Calculated properties

Task: estimate the rev-vdW-DF2//r2SCAN+rVV10 result for trisilylamine adsorbed on bare anatase TiO2(101) (coverage 0.86 per nm², reacted: split into Si3NH8 (on O) and H (on O), 1 Si-H bond opened) (remark: not checked against measurements; electrons probably enter the slab's conduction band, so it's sensitive to the cell and method; other products may be lower).
Answer: reactive adsorption energy from the gas (negative if exothermic) -1.31 eV

Task: estimate the DFT-PBEsol result for the Σ9 (771)/(-5-57)[1-10] asymmetric tilt grain boundary in rock-salt TiN (remark: not checked against measurements; a lower structure may exist).
Answer: grain boundary energy 2.800 J/m²

Task: estimate the scalar-relativistic r2SCAN result for an isolated pair of neutral La and Bi atoms (lowest electronic state found).
Answer: highest occupied orbital energy (1.5 Å apart) -2.31 eV, highest occupied orbital energy (1.6 Å apart) -3.14 eV, highest occupied orbital energy (1.8 Å apart) -3.02 eV, highest occupied orbital energy (2 Å apart) -3.36 eV, highest occupied orbital energy (2.2 Å apart) -3.42 eV and highest occupied orbital energy (2.4 Å apart) -3.43 eV

Task: estimate the RPBE at r2SCAN's lattice result for the Hᵢ–Fᵢ pair in baddeleyite-type HfO₂ (C1 geometry, q = 0).
Answer: bond length H-O (at the defect) 0.976 Å, distance H···O (to the nearest acceptor that the defect's H faces) 1.881 Å and bond length F-Hf (the shortest at the defect) 2.119 Å

Q: What does ωB97M-V//ωB97X-D3(BJ) give for RhF₂(NH₂)⁺ → RhF(NH₂)⁺ + F (gas phase) (remark: not checked against measurements; a ground state's spin is unsure)?
A: The dissociation energy at 0 K is 2.77 eV.

Q: What does HSE06-D3//r2SCAN+rVV10 give for SiMe3(NHSiMe3) adsorbed on fluorinated α-Al2O3(0001), with 15.3 bridging F per nm² (0.73 intact molecules per nm²) (remark: not checked against measurements)?
A: The adsorption energy (negative if bound) is -0.63 eV.

Task: estimate the RPBE//rev-vdW-DF2 result for SiH₂N(C(CH₃)(NCH(CH₃)₂))(CH(CH₃)₂)* dissociation to H* + SiHN(C(CH₃)(NCH(CH₃)₂))(CH(CH₃)₂)* over the nickel-terminated (100) facet of δ-Ni₂Si (lattice constants b < a < c).
Answer: activation barrier from the adsorbed reactant 0.15 eV

Q: What does detailed balance with unit sticking on optB88-vdW//rev-vdW-DF2 give for AlI on Mo(110) (remark: the same calculation in rev-vdW-DF2 missed its lab check on binding energies)?
A: The log10 of the desorption rate constant in s⁻¹ (200 °C) is -16.0, the log10 of the desorption rate constant in s⁻¹ (300 °C) is -10.4 and the log10 of the desorption rate constant in s⁻¹ (400 °C) is -6.5.

Q: What does r2SCAN + T-matrix and Boltzmann transport give for a P_B center in zinc blende BAs (neutral charge state) (remark: this method missed its lab check; rough, as its electronic state depends on the k-points)?
A: The threshold defect concentration (lowering the lattice thermal conductivity at 300 K by 10%) is 4.1e+17 cm⁻³ and the threshold defect concentration (lowering the lattice thermal conductivity at 300 K by 50%) is 4.1e+18 cm⁻³.

Task: estimate the PBEsol on HSE06 geometries result for a C_O center in monoclinic ZrO₂ in No. 14 (charge -1, spin 1/2, on the O site with 4 Zr at a mean 2.21 Å, about C1 symmetry, nucleus: O with 4 Zr at 2.14 to 2.32 Å, 2.69 Å from the atom with the most spin) (remark: this charge is never the stable one).
Answer: isotropic ¹⁷O hyperfine coupling a -14.9 MHz, axial ¹⁷O hyperfine coupling b (A∥ = a + 2b) -6.19 MHz, quadrupole coupling eQVzz/h of ¹⁷O -0.85 MHz and net spin on the atom (in its Voronoi cell) 0.043 electrons

Q: What does PBEsol ΔSCF on r2SCAN geometries give for a Hᵢ center in zinc blende GaP in No. 216 (charge +1, atom: P with 1 H at 1.42 Å and 3 Ga at 2.37 Å, 1.4 Å from the defect) (remark: such values missed their lab check, which had only other elements)?
A: The core-level P 2p binding-energy shift (relative to the perfect crystal) is 0.91 eV.

Task: estimate the DFT-r2SCAN result for a Ti_Si center in hexagonal Si3 Ti5 in No. 193.
Answer: relaxation volume (144-site supercell) 5.8 Å³